DFT results

tetragonal BaNiIrSi$_2$ [I$\bar{4}$m2], on the lattice of BaPtIrSi2; PBEsol; density of states within about 0.2 eV of the Fermi level 0.605 states/eV per atom
cubic manganese trifluoride (MnF$_3$) [Pm$\bar{3}$m]; r²SCAN; density of states within about 0.2 eV of the Fermi level 0.132 states/eV per atom; spin polarisation near the Fermi level 100 %; shear modulus (Hill average) 50.16 GPa; Young's modulus (Hill average) 131.6 GPa; elastic constant C11 271.4 GPa; elastic constant C12 39.06 GPa
BaAu3Ni2 [P6/mmm]; AM05; density of states within about 0.2 eV of the Fermi level 0.599 states/eV per atom
orthorhombic CsKBi$_3$ [Fmmm]; r²SCAN; density of states within about 0.2 eV of the Fermi level 0.215 states/eV per atom